{"formula": "amorphous gallium-zinc oxide (5:1 Ga:Zn)", "case": "Ga atom (bonded to 5 O; 3.32 Å from the defect) at interstitial H (charge -1; as H on metal; nearest metals Ga at 1.5 Å, Ga at 2.5 Å, Ga at 2.8 Å, Ga at 2.9 Å and Ga at 2.9 Å)", "xc": "LAK on r2SCAN geometries", "remark": "such values missed their lab check; a learned potential made the glass; usually not the lowest form at this charge; includes a lasting rearrangement of the glass", "quadrupole coupling C_Q of ⁷¹Ga [MHz]": -23.2}
{"formula": "amorphous gallium-zinc oxide (1:1 Ga:Zn)", "case": "Ga atom (bonded to 5 O; 2.30 Å from the defect) at interstitial H (charge +1; as a hydroxyl; nearest metals Zn at 2.3 Å, Ga at 2.3 Å, Zn at 2.4 Å, Ga at 2.6 Å and Ga at 2.6 Å)", "xc": "LAK on r2SCAN geometries", "remark": "such values missed their lab check; a learned potential made the glass", "quadrupole coupling C_Q of ⁷¹Ga [MHz]": 12.5}
{"formula": "In-Ga-Zn oxide (amorphous, 1:2:1 metal atomic ratio)", "case": "Ga atom (bonded to 4 O; 3.70 Å from the defect) at an O vacancy (charge 0; the missing O was bonded to 1 In and 3 Ga; nearest metals Ga at 1.4 Å, In at 2.0 Å, Ga at 2.3 Å, Ga at 2.6 Å and Ga at 3.5 Å)", "xc": "HSE06 on r2SCAN geometries", "remark": "such values missed their lab check; a learned potential made the glass", "quadrupole coupling C_Q of ⁷¹Ga [MHz]": 9.9}
{"formula": "amorphous indium-gallium oxide (1:5 In:Ga)", "case": "Ga atom (bonded to 4 O; to 5 O without the defect; 2.22 Å from the defect) at an O vacancy (charge +2; the missing O was bonded to 2 In and 2 Ga; nearest metals Ga at 1.7 Å, Ga at 2.2 Å, In at 2.5 Å, In at 2.9 Å and Ga at 3.1 Å)", "xc": "r²SCAN", "remark": "such values missed their lab check; a learned potential made the glass; includes a lasting rearrangement of the glass", "quadrupole coupling C_Q of ⁷¹Ga [MHz]": 16.6, "field-gradient asymmetry η": 0.27}